- Fe2MnNi3O8 in Cm, no. 8: r²SCAN maximum on-site magnetic moment 3.78 Bohr magnetons, Js 0.41 T, FM stabilisation energy against the most favourable competing order -163 meV per magnetic atom